HSE run on a P vacancy near the interface of pseudomorphic In0.5Ga0.5As on InP(001), 8.2 Å into the InP from interface 1, at a site bonded to 4 In (remark: one site in one model; this method missed its lab check) finished: Fermi-contact term A_iso for In-115, atom of highest spin density, q = 0 = 2700.0 MHz
HSE run on substitutional In on the P site near the In-terminated InP(001) surface covered with Al2O3, 7.8 Å into the InP from interface 2, the lower cation-terminated (001) face of InP against Al2O3, at a site bonded to 4 In (remark: one site in one model; this method missed its lab check) finished: Fermi-contact term A_iso for In-115, atom of highest spin density, q = +2 = -219.9 MHz